DFT results

## alpha-quartz germanium dioxide, Li at an interstitial site
HSE06 + a hydrogenic model with r2SCAN's band mass results
remark: a lower state may be missing; the host's gap may be too narrow; this method missed its lab check
transition level above valence band (+1/0): 5.70 eV
transition level below conduction band (+1/0): 0.16 eV

## wurtzite GaN [P63mc], vacancy on N's site, charge +3, no free-carrier scattering, 1e20 defects/cm³
HSE06 (partly with r2SCAN force constants) + T-matrix and Boltzmann transport results
remark: the same calculation in r2SCAN missed its lab check on dopants that give free carriers; the defect's scattering is probably a little low; a lower structure may have been missed; this charge state may not be the stable one
lattice thermal conductivity at 300 K (perpendicular to c): 98.2 W/(m K)
lattice thermal conductivity at 300 K (along c): 92.8 W/(m K)